DFT results

compound; space group; case; theory; remark; result
rutile germanium(IV) oxide; -; vanadium at the germanium position, charge 0, spin 1/2, about D2h symmetry, nucleus: O with 3 Ge at 1.87 to 1.92 Å, 3.45 Å from the atom with the most spin, mean of 4 alike; DD-PBE0 on HSE06 geometries; -; "isotropic ¹⁷O hyperfine coupling a -2.25 MHz; axial ¹⁷O hyperfine coupling b (A∥ = a + 2b) -0.50 MHz; quadrupole coupling eQVzz/h of ¹⁷O 8.00 MHz; net spin on the atom (in its Voronoi cell) 0.002 electrons"
Si3Ge (P-4m2) with Bi on 1.56% of the Ge sites (1.9×10²⁰ cm⁻³); -; ordered alloy, periodic array of neutral dopants, at the undoped r2SCAN lattice, no spin-orbit coupling; r²SCAN; "not checked against measurements; the sampled k-points may miss some valleys"; Fermi level above the conduction band edge 0.236 eV
a free-standing (101) film of 3 cation layers cut from tetragonal (P42/nmc) Hf0.5Zr0.5O2; -; indexed on a 3.6 × 3.6 × 5.2 Å cell, Hf and Zr in alternate planes, with 4 × (O replaced by 2 F) on each face per 45 Å² cell; r2SCAN+rVV10; "not checked against measurements; it may have no barrier to the lower form; only metastable"; "mean bond length of O bound to 4 cations (at the face with the lower vacuum level) 2.22 Å; mean Bader charge of O bound to 4 cations (at the face with the lower vacuum level) -1.35 e"
HCOOH on aminated m-HfO2(001) (3.8 bridging NH2 and 3.8 bridging OH per nm²); -; coverage 0.95 per nm², reacted: split into CHO2 (on Hf) and H (on N), 1 O-H bond opened; rev-vdW-DF2//r2SCAN+rVV10; "not checked against measurements; the surface is metastable, as it has a lower form; other products may be lower"; reactive adsorption energy from the gas (negative if exothermic) -1.59 eV
Ru(0001), with a quarter layer of O in hcp hollows (2×2); -; gain peak (mostly the bend of CH bonded to two C and Pt) in the infrared difference spectrum (after less before, reacting groups only, field normal to the surface, 20 cm-1 line width) of the step Pt(MeCp)Me3 → C9H15Pt* + H* (Pt(MeCp)Me3 dissociates at a C-H bond of the ring's methyl), cell covering 1.0 square nanometres; r2SCAN+rVV10; "such values missed their lab check in r2SCAN+rVV10; the product may have lower forms"; harmonic wavenumber 1443 cm-1
4H-SiC; P63mc; interstitial C next to interstitial C, net spin 1 μB at charge +1 and 0 μB at charge 0; HISS + one-dimensional multiphonon theory with HSE06 coupling; "other routes probably dominate; such values missed their lab check badly, and real capture can be far faster"; direct multiphonon capture cross-section at 300 K (electron capture at charge +1) 7.6e-24 cm²
interstitial H near the Al2O3/Al0.25Ga0.75N(0001) interface; -; 5.0 Å into the Al0.25Ga0.75N from interface 2, the N face, (000-1), of Al0.25Ga0.75N against Al2O3, bonded to 1 N at charge +1, bonded to 1 Al + 2 Ga at charge -1; HISS; "one site in one model; shallow levels aren't counted"; "stable charge with the Fermi level at the VBM of Al0.25Ga0.75N 1 e; stable charge with the Fermi level at the CBM of Al0.25Ga0.75N -1 e"
amorphous GaZnO_x (Ga/Zn = 1/2); -; Ga atom (bonded to 4 O at 1.82 to 1.89 Å) (the higher in coupling of 2 such), quenched structure 7, no defects; r²SCAN; "such values missed their lab check; a learned potential made the glass"; "quadrupole coupling C_Q of ⁷¹Ga 19.8 MHz; field-gradient asymmetry η 0.80"
amorphous In-Ga-Zn oxide (In:Ga:Zn = 5:1:3); -; "O atom (of a hydroxyl; neighbours Zn at 2.20 Å (which has 5 O), In at 2.25 Å (6 O), In at 2.32 Å (5 O), In at 2.46 Å (6 O); H at 0.975 Å; 0.98 Å from the defect) at interstitial H (charge +1; as a hydroxyl; nearest metals Zn at 2.6 Å, In at 2.6 Å, In at 2.7 Å, In at 2.7 Å and In at 2.8 Å), 1 eV broadening, energy scale calibrated to ZnO's measured peak"; LAK with a full core hole on r2SCAN geometries; "such values missed their lab check; a learned potential made the glass"; "onset of the O K-edge absorption (where the cross-section reaches 0.25 Mb) 533.50 eV; centroid of the O K-edge absorption (over 528 to 548 eV) 539.30 eV; peak energy of the O K-edge absorption (1st of 2 peaks) 536.3 eV; peak energy of the O K-edge absorption (2nd of 2 peaks) 539.3 eV"
amorphous InGaO_x (In/Ga = 1/2); -; "In atom (neighbours O at 2.10, 2.14, 2.16, 2.43 and 2.44 Å; nearest metal Ga at 2.90 Å; 3.36 Å from the defect) with the most spin in its sphere at an O vacancy holding one H (charge 0; as H on metal; the missing O was bonded to 1 In and 2 Ga; nearest metals Ga at 1.7 Å, Ga at 1.9 Å, Ga at 3.0 Å, Ga at 3.2 Å and In at 3.3 Å)"; LAK on r2SCAN geometries; "not checked against measurements; a learned potential made the glass; it may ionize in a larger cell; the isotropic part lacks core polarization; this form is never the stable one in HSE06"; "isotropic ¹¹⁵In hyperfine coupling 2595 MHz; principal ¹¹⁵In hyperfine value (smallest in size) 2534 MHz; principal ¹¹⁵In hyperfine value (middle in size) 2540 MHz; principal ¹¹⁵In hyperfine value (largest in size) 2710 MHz"
monoclinic zirconium(IV) oxide; P2_1/c, #14; bismuth at the zirconium position, μ_tot(q = +1) = 0 μB, μ_tot(q = 0) = 1 μB; HISS + one-dimensional multiphonon theory with HSE06 coupling; "one charge is never the lowest (negative U); from an extrapolated curve; other routes probably dominate; such values missed their lab check badly, and real capture can be far faster"; direct multiphonon capture cross-section at 300 K (electron capture at charge +1) 7.3e-21 cm²
cubic Y2O3; Ia-3; Cu on Y's site, on the Y site with 6 O neighbours at a mean 2.28 Å, net spin 1 μB at charge +1 and 2 μB at charge 0, in a metastable form at charge +1; r²SCAN; "may be a broken-symmetry spin state; the host also self-traps holes; from an extrapolated curve; such barriers missed their lab check, and real ones can be far lower"; "classical capture barrier from the configuration-coordinate curves (hole capture at charge 0) 0.10 eV; Marcus capture barrier (hole capture at charge 0) 0.11 eV"
diffusion of subsurface N toward the Al/Rh-terminated RhAl(110) surface; -; nitrogen at 1.3 atoms/nm², resurfacing from the most favorable site at most 2.15 Å deep to the most favorable surface site; RPBE + harmonic transition-state theory on rescaled rev-vdW-DF2 geometries and vibrations; not checked against measurements; "log10 of the rate constant in s⁻¹ (200 °C) 11.1; log10 of the rate constant in s⁻¹ (300 °C) 11.4; log10 of the rate constant in s⁻¹ (400 °C) 11.6"
amorphous oxide with a metal composition of In:Ga:Zn = 2:3:1; -; "O atom (bonded to 1 In and 2 Ga; 3.29 Å from the defect) at an O vacancy holding one H (charge +1; as H on metal; the missing O was bonded to 2 In and 2 Ga; nearest metals Ga at 1.9 Å, Ga at 2.4 Å, In at 2.4 Å, In at 2.8 Å and In at 3.4 Å)"; r²SCAN; "not checked against measurements; a learned potential made the glass; without the cell's charged background, about 0.2 eV higher per unit of positive charge; with the core hole its sign may differ"; "initial-state O 1s binding-energy shift (relative to its element's mean in the defect-free film) 0.23 eV; initial-state O 1s binding-energy shift (relative to the same atom without the defect) 0.05 eV"
an extra Sb atom in amorphous sp²-bonded BN; -; charge -1, Fermi level at mid-gap, mean over cells' lowest sites; r²SCAN; "not checked against measurements; the glass is a bond-switching model; the guest binds to a flaw of the glass in some cells; an electronic state is unsure; the glass settled further in some cells"; "solution energy (against bulk Sb) 1.36 eV; solution energy (against a free Sb atom) -1.18 eV"
gas-phase protolysis Ti(CH3)2Cp2 + N2H4 → Ti(NH2NH)(CH3)2Cp + CpH; -; -; transition-state theory with Eckart tunneling on PW6B95-D3(BJ)//ωB97X-D3(BJ); the same calculation in ωB97M-V missed its lab check on rates; "log10 of the rate constant in cm³ molecule⁻¹ s⁻¹ (100 °C, high-pressure limit) -27.4; log10 of the rate constant in cm³ molecule⁻¹ s⁻¹ (200 °C, high-pressure limit) -24.6; log10 of the rate constant in cm³ molecule⁻¹ s⁻¹ (300 °C, high-pressure limit) -22.8; log10 of the rate constant in cm³ molecule⁻¹ s⁻¹ (400 °C, high-pressure limit) -21.4"
cubic lanthanum sesquioxide; -; antimony at the lanthanum position, Wyckoff 8a site, 6-fold coordinated by O, mean neighbour distance 2.45 Å; HSE; "r2SCAN misplaces the host's 4f levels; the host's gap may be too narrow"; "transition level above valence band (+2/0) 2.70 eV; transition level below conduction band (+2/0) 2.24 eV; transition level above valence band (0/-2) 3.94 eV; transition level below conduction band (0/-2) 1.00 eV"
F-43m InSb host with selenium incorporated at 3.12% of the antimony lattice positions (4.5×10²⁰ cm⁻³); -; periodic impurities in the neutral charge state, lattice vectors from r2SCAN+rVV10 before doping; r²SCAN; the same calculation in HSE06 missed its lab check; change from spin-orbit coupling in the optical effective mass (undoped host with as many electrons in rigid bands) -1 %
amorphous oxide with a metal composition of In:Ga:Zn = 4:1:1; -; "O atom (bonded to 2 In and 1 Ga; 2.86 Å from the defect) at an O vacancy (charge +2; the missing O was bonded to 3 In; nearest metals In at 2.3 Å, In at 2.4 Å, In at 2.8 Å, In at 3.6 Å and In at 3.6 Å)"; r²SCAN; "such values missed their lab check; a learned potential made the glass; includes a lasting rearrangement of the glass"; "quadrupole coupling C_Q of ¹⁷O 5.81 MHz; field-gradient asymmetry η 0.24"
adsorbate-free Mo(110); -; "surface Mo atom (bonded to 10 Mo, and to C and Hf of the adsorbate; 0.1 Å above the adsorbate-free surface's top heavy atom) beside intact adsorbed Hf(MeCp)2Me(OMe), adsorption density 0.65 nm⁻²"; r2SCAN ΔSCF on r2SCAN+rVV10 geometries; "its lab check passed, but had no case like this; partly dissociated, with a bond stretched by over 18%; at best metastable, as a reacted form is lower"; "core-level Mo 3d5/2 binding energy (from the Fermi level, calibrated to one measured line) 227.71 eV; core-level Mo 3d5/2 binding-energy shift (relative to the substrate's own line) -0.19 eV; initial-state part of the Mo 3d5/2 shift (relative to the substrate's own line) -0.10 eV; final-state (screening) part of the Mo 3d5/2 shift (relative to the substrate's own line) -0.09 eV"
Si–N scission of a water-solvated silicon nitride cluster (Si(NHSiH3)2(NH2)-NH2) by HF in combination with the H3O⁺ cation; -; 3 additional explicit water molecules, 1 M preassociated etchant, associative pathway; B3LYP-D4/C-PCM; "this method missed its lab check; rough, as its top isn't a saddle; ωB97M-V's Si-N barriers are far below those from measured etch rates"; Gibbs energy rise at 25 °C (between the two points that set ωB97M-V's barrier) 29.7 kJ/mol
reaction Ni(tmeda)Cl2* → Ni(CH3N(CH2)CH2CH2N(CH3)CH3)Cl2* + H* on Al-terminated Ni2Al3(10-11); -; tmeda: tetramethylethylenediamine; rev-vdW-DF2; it probably has a faster way to split; "C-H distance in the transition state (breaking bond) 1.52 Å; magnitude of the transition state's imaginary frequency (rigid slab) 1263 cm-1; net Bader charge on the adsorbate in the transition state -3.60 e; zero-point correction to the forward barrier -0.21 eV"
reaction Ti(N(CH3)2)2Cl2* → Ti(N(CH3)2)2Cl* + Cl* on Al-terminated γ-TiAl(110) precovered with 6.6 H per nm²; -; 1.37 nm² of surface per periodic cell; rev-vdW-DF2; "this method missed its lab check on clean surfaces' barriers; counts from the reactant's rearranged layer"; "energy of the transition state relative to the gas-phase reactant -2.04 eV; energy of the transition state less that on the clean surface, both relative to the gas -0.28 eV"
hydrolytic cleavage of the silicon–oxygen bond of the SiO2 model compound Si(OH)3-OSi(OSiH3)3 facilitated by aqueous H3PO4; -; 3 additional explicit H₂O, etchant at 1 mol L⁻¹, associative reaction path; r2SCAN-D4/SMD//B3LYP-D4; this method missed its lab check; "Gibbs energy of the reactant complex relative to the separated reactants (25 °C) 3.3 kJ/mol; Gibbs energy of the first transition state relative to the separated reactants (Si-O forms, 25 °C) 61.6 kJ/mol; Gibbs energy of the intermediate relative to the separated reactants (adduct, 25 °C) 46.9 kJ/mol; Gibbs energy of the second transition state relative to the separated reactants (Si-O breaks and 2 H transfers, 25 °C) 56.4 kJ/mol; Gibbs energy of the product complex relative to the separated reactants (25 °C) 21.5 kJ/mol"